First-principles data

When Br on As's site in Al8SbAs7 (F-43m) (an ordered alloy, on the 24g site with 4 Al neighbours at a mean 2.47 Å) is calculated with HSE, the distance from the Br atom to its nearest neighbour, Al (charge +2) is 2.71 Å, the displacement of the Br atom from the lattice site (charge +2) is 0.04 Å, the distance from the Br atom to its nearest neighbour, Al (charge 0) is 2.50 Å and the displacement of the Br atom from the lattice site (charge 0) is 0.88 Å.

We ran r²SCAN+rVV10//rev-vdW-DF2 on solid Os(C8H10O)(acac)2 (C8H10O has SMILES C1=CC2CC=CC(C1)O2) (molecular crystal, space group P-1, Z = 2 in the primitive cell, hypothetical structure based on the Ru analogue) (remark: the same calculation in rev-vdW-DF2 missed its lab check on differences between like compounds; melting and decomposition are ignored) and found that its log10 of the vapor pressure in Pa (25 °C) is -7.7, its log10 of the vapor pressure in Pa (125 °C) is -1.2, its log10 of the vapor pressure in Pa (175 °C) is 0.9, its log10 of the vapor pressure in Pa (225 °C) is 2.6 and its sublimation temperature at a vapor pressure of 1 Torr is 482 K.

We ran BEEF-vdW on rescaled rev-vdW-DF2 geometries on out-diffusion of N toward the Al-terminated γ-TiAl(110) surface (indices of the four-atom cell, the most weakly bound atom of an adsorbed layer of 4.4 N atoms/nm² (3 per cell), with the others left on the surface, from its most stable site 2.15 to 5 Å deep to that up to 2.15 Å deep) (remark: not checked against measurements; the shallow and deep sites lie at nearly one depth) and found that its overall barrier (without zero-point energy) is 2.06 eV.

We ran transition-state theory on r²SCAN+rVV10 on the reaction PH3(g) + Cl* → PH2* + HCl(g) (exchange with a surface group; the molecule's H atom bonds to the surface group's Cl atom, and the rest of the molecule stays on the surface) at a surface Ga atom at the trench's edge on otherwise clean GaAs(001) with the β2(2×4) reconstruction (co-adsorbed H on an adjacent As, slab supercell with 2.55 nm² surface area per side) (remark: not checked against measurements; a higher saddle may lie on the way; the barrier may be largely the molecule's release from another site; the products lie above the transition state) and found that its log10 of the rate of crossing the barrier in s⁻¹ (from the gas at 1 Torr, per free site, 400 °C) is -6.0, its log10 of the rate of crossing the barrier in s⁻¹ (from the gas at 1 Torr, per free site, 550 °C) is -4.4, its log10 of the rate of crossing the barrier in s⁻¹ (from the gas at 1 Torr, per free site, 700 °C) is -3.3, its log10 of the rate constant of crossing the barrier in s⁻¹ (from the adsorbed state, 400 °C) is -2.0, its log10 of the rate constant of crossing the barrier in s⁻¹ (from the adsorbed state, 550 °C) is 0.7 and its log10 of the rate constant of crossing the barrier in s⁻¹ (from the adsorbed state, 700 °C) is 2.6.